Relaxed structures from a DFT study of a (100) superlattice of anatase TiO2 and SiO2; 2 and 1 cation planes in turn, stress-free

They can include metastable forms, forms that only their symmetry keeps from distorting, and reference structures, such as a clean host or a free molecule. Many lattices were held, and may come from another functional. Learned potentials proposed many of the starting structures, and made any amorphous part.

A crystal, started in the anatase structure (24 O, 4 Si and 8 Ti atoms), relaxed in PBEsol with the lattice free:
36
Lattice="-0.0204 7.531 -0.035 5.2731 -1.9204 5.0572 5.2514 -1.8758 -5.0126" pbc="T T T"
Ti 5.26 1.847 -4.945
O 5.431 0.011 -4.587
O 5.497 3.772 -4.588
O 5.531 -1.851 -2.979
O 5.458 1.875 -2.991
O 3.518 -0.011 -2.659
Ti 5.362 3.744 -2.72
Ti 5.275 0.006 -2.522
O 3.445 3.993 -2.454
O 7.319 0.068 -1.884
O 7.025 3.708 -1.908
Si 3.434 4.287 -0.784
O 1.898 3.68 -0.665
O 5.035 0.092 -0.567
O 4.947 3.647 -0.584
O 2.032 0.141 -0.531
O 8.723 3.715 -0.392
O 3.455 5.788 -0.341
Ti 6.962 -0.031 0.059
Ti 0.222 0.053 0.07
Ti 6.801 3.772 0.056
O 8.748 0.003 0.221
Si 3.542 -0.143 0.333
O 6.736 -1.9 0.461
O 6.779 1.867 0.474
O 3.53 1.516 0.901
O 3.578 -0.742 1.897
O 6.775 3.752 1.994
O 6.725 -0.009 2.07
O 3.474 3.954 2.114
Si 3.477 2.317 2.302
Ti 6.754 1.841 2.361
Ti 6.99 -1.894 2.459
Si 3.515 5.472 2.866
O 4.924 1.961 3.112
O 5.229 5.491 3.169

A crystal, started in the anatase structure (24 O, 4 Si and 8 Ti atoms), relaxed in r2SCAN+rVV10 with the lattice free:
36
Lattice="-0.021 7.5178 -0.033 5.263 -1.9162 5.0472 5.2432 -1.8743 -5.0056" pbc="T T T"
Ti 5.253 1.841 -4.944
O 5.427 0.01 -4.589
O 5.501 3.764 -4.583
O 5.536 -1.849 -2.972
O 5.454 1.868 -2.984
O 3.513 -0.03 -2.679
Ti 5.356 3.733 -2.713
Ti 5.265 0.003 -2.512
O 3.439 4.002 -2.454
O 7.315 0.064 -1.884
O 7.018 3.698 -1.905
Si 3.429 4.286 -0.789
O 1.909 3.671 -0.66
O 5.017 0.097 -0.565
O 4.924 3.636 -0.582
O 2.038 0.144 -0.534
O 8.708 3.706 -0.389
O 3.451 5.776 -0.341
Ti 6.954 -0.032 0.053
Ti 0.218 0.054 0.066
Ti 6.785 3.766 0.055
O 8.735 0.013 0.239
Si 3.534 -0.143 0.333
O 6.715 -1.895 0.451
O 6.76 1.863 0.47
O 3.522 1.511 0.908
O 3.567 -0.748 1.887
O 6.746 3.745 1.995
O 6.71 -0.01 2.071
O 3.468 3.946 2.123
Si 3.469 2.316 2.294
Ti 6.741 1.838 2.359
Ti 6.979 -1.89 2.464
Si 3.508 5.463 2.861
O 4.905 1.954 3.105
O 5.211 5.486 3.162

A crystal, started in the anatase structure (24 O, 4 Si and 8 Ti atoms), relaxed in LDA with the lattice free:
36
Lattice="-0.0206 7.4726 -0.03 5.2342 -1.9027 4.9975 5.2193 -1.8646 -4.9627" pbc="T T T"
Ti 5.225 1.829 -4.897
O 5.405 0.003 -4.54
O 5.457 3.737 -4.546
O 5.427 1.857 -2.958
O 5.498 -1.849 -2.946
Ti 5.321 3.709 -2.683
O 3.503 -0.02 -2.637
Ti 5.256 0.001 -2.506
O 3.421 3.951 -2.415
O 7.267 0.069 -1.878
O 6.98 3.675 -1.889
Si 3.412 4.242 -0.748
O 5.006 0.094 -0.567
O 1.879 3.649 -0.644
O 4.923 3.611 -0.57
O 2.016 0.135 -0.539
O 8.671 3.688 -0.383
O 3.44 5.743 -0.324
Ti 0.21 0.043 0.066
Ti 6.906 -0.035 0.056
Ti 6.758 3.74 0.06
O 8.685 -0.004 0.212
Si 3.518 -0.132 0.319
O 6.685 -1.887 0.447
O 6.737 1.851 0.464
O 3.503 1.523 0.861
O 3.545 -0.706 1.883
O 6.674 -0.011 2.048
O 6.735 3.721 1.984
O 3.443 3.936 2.063
Ti 6.708 1.831 2.34
Si 3.448 2.308 2.262
Ti 6.948 -1.874 2.438
Si 3.487 5.441 2.83
O 4.886 1.955 3.07
O 5.187 5.444 3.123
